Calculated properties

Q: What does DFT (LDA) give for Y₆AgAuZn₄ in I4/mmm?
A: The density of states N(E) averaged over approximately E_F ± 0.4 eV is 0.806 states/eV per atom and the excess enthalpy over a mechanical mixture of P4/mmm Y₃AgZn₂ and P4/mmm Y₃AuZn₂ is -1.516 meV per atom.